With DFT (r2SCAN), we obtain for Ca2CoRhSn4 (Amm2) a modulus of the Co atomic spin moment with SO coupling of 0.73 μ_B. With DFT (r2SCAN), we obtain for MnIrCuGa (F-43m) a modulus of the Mn atomic spin moment with SO coupling of 3.77 μ_B. Calculations on CeNpPSe (R3m) with DFT (r2SCAN) yield a modulus of the Ce atomic spin moment with SO coupling of 0.95 μ_B and a modulus of the Np atomic spin moment with SO coupling of 3.54 μ_B. Calculations on Na<sub>3</sub>YPa<sub>2</sub>Se<sub>6</sub> (sodium yttrium protactinium selenide) (C2/m) with r2SCAN+rVV10 yield a modulus of the Pa atomic spin moment with SO coupling of 1.20 μ_B. With r2SCAN+rVV10, we obtain for MnTa2S6 (C2/m) a modulus of the Mn atomic spin moment with SO coupling of 3.12 μ_B. Calculations on SrGa<sub>2</sub>PaI<sub>8</sub> (strontium gallium protactinium iodide) (P2/m) with r2SCAN+rVV10 yield a modulus of the Pa atomic spin moment with SO coupling of 0.95 μ_B and a total spin mag. moment incl. SO coupling of 0.94 μB per formula unit. Calculations on RbSrUO<sub>4</sub> (rubidium strontium uranium oxide) (I4mm) with r2SCAN+U yield a modulus of the U atomic spin moment with SO coupling of 0.80 μ_B. With DFT (r2SCAN), we obtain for MnCuSb2 (Amm2) a modulus of the Mn atomic spin moment with SO coupling of 3.78 μ_B and a total spin mag. moment incl. SO coupling of 3.66 μB per formula unit. With r2SCAN+U, we obtain for Ba<sub>3</sub>PuO<sub>6</sub> (barium plutonium oxide) (P2<sub>1</sub>/c) a modulus of the Pu atomic spin moment with SO coupling of 1.95 μ_B. With r2SCAN+rVV10, we obtain for Na<sub>3</sub>BiNp<sub>2</sub>Se<sub>6</sub> (sodium bismuth neptunium selenide) (C2/m) a modulus of the Np atomic spin moment with SO coupling of 3.58 μ_B. With DFT (r2SCAN), we obtain for BaEuAg2Te2F2 (P4mm) a modulus of the Eu atomic spin moment with SO coupling of 6.76 μ_B and a total spin mag. moment incl. SO coupling of 6.98 μB per formula unit. Calculations on RbCoTaS3 (P21/m) with DFT (r2SCAN) yield a modulus of the Co atomic spin moment with SO coupling of 1.48 μ_B, a modulus of the Ta atomic spin moment with SO coupling of 0.20 μ_B and a total spin mag. moment incl. SO coupling of 1.18 μB per formula unit. With r2SCAN+rVV10, we obtain for BaCa<sub>2</sub>PuCl<sub>8</sub> (barium calcium plutonium chloride) (P2/m) a modulus of the Pu atomic spin moment with SO coupling of 5.26 μ_B and a total spin mag. moment incl. SO coupling of 5.87 μB per formula unit. Calculations on NiSn2F6 (P-3) with r2SCAN+U+rVV10 yield a modulus of the Ni atomic spin moment with SO coupling of 1.75 μ_B. Calculations on NaPu2Cl8 (C2/m, No. 12) with r2SCAN+rVV10 yield a modulus of the Pu atomic spin moment with SO coupling of 4.05 μ_B. Calculations on Cm<sub>3</sub>AsS<sub>2</sub> (Immm) with DFT (r2SCAN) yield an abs(m<sub>s</sub>) on Cm (SOC) of 6.55 μ_B. Calculations on Y<sub>6</sub>AlTe<sub>2</sub> (yttrium aluminum telluride) (P-62m) with r2SCAN+rVV10 yield a modulus of the Y atomic spin moment with SO coupling of 0.22 μ_B and a total spin mag. moment incl. SO coupling of 3.07 μB per formula unit. Calculations on CuHgH<sub>2</sub>F<sub>8</sub> (P-1) with r2SCAN+rVV10 yield a modulus of the Cu atomic spin moment with SO coupling of 0.15 μ_B and a total spin mag. moment incl. SO coupling of 0.33 μB per formula unit. Calculations on Cs<sub>2</sub>NiAuBr<sub>6</sub> (cesium nickel gold bromide) (I4/mmm) with r2SCAN+U+rVV10 yield a modulus of the Ni atomic spin moment with SO coupling of 1.49 μ_B and a modulus of the Au atomic spin moment with SO coupling of 0.27 μ_B. Calculations on intermetallic MnPd<sub>9</sub>Sn<sub>2</sub> (P4/mmm) with DFT (r2SCAN) yield a modulus of the Mn atomic spin moment with SO coupling of 4.21 μ_B and a total spin mag. moment incl. SO coupling of 4.78 μB per formula unit. With DFT (r2SCAN), we obtain for intermetallic Hf<sub>3</sub>NbFe<sub>8</sub> (R3m) a modulus of the Hf atomic spin moment with SO coupling of 0.51 μ_B, a modulus of the Nb atomic spin moment with SO coupling of 0.82 μ_B, a modulus of the Fe atomic spin moment with SO coupling of 2.45 μ_B and a total spin mag. moment incl. SO coupling of 14.83 μB per formula unit. With DFT (r2SCAN), we obtain for SrCu4Au3O12 (Im-3) a modulus of the Cu atomic spin moment with SO coupling of 0.75 μ_B and a total spin mag. moment incl. SO coupling of 0.77 μB per formula unit. Calculations on Ca<sub>2</sub>BiO<sub>4</sub> (calcium bismuth oxide) (Fd-3m) with DFT (r2SCAN) yield a modulus of the O atomic spin moment with SO coupling of 0.18 μ_B. Calculations on Gd<sub>3</sub>Si<sub>2</sub>S<sub>8</sub>At (C2/c) with DFT (r2SCAN) yield a modulus of the Gd atomic spin moment with SO coupling of 6.97 μ_B.